Simulation summary

Compound & Case & Functional & O kinetic energy perpendicular to the surface at 3.61 fs [eV] & O kinetic energy perpendicular to the surface at 7.53 fs [eV] & O kinetic energy perpendicular to the surface at 11.42 fs [eV] & O kinetic energy perpendicular to the surface at 17.45 fs [eV] & O kinetic energy perpendicular to the surface at 24.92 fs [eV] & O kinetic energy perpendicular to the surface at 35.44 fs [eV] \\
\hline
fluorinated monoclinic HfO2(-111), with 18.3 F per nm² & recoil ejection of O from the surface, kick along the outward normal to the O atom, which has 4 O-Hf bonds to the surface and lies 2.94 Å below the highest atom, 1.31 nm² cell at 0 K, one trajectory after a recoil of 18.95 eV & r2SCAN molecular dynamics & 17.37 & 13.09 & 8.26 & 4.51 & 2.66 & 1.56 \\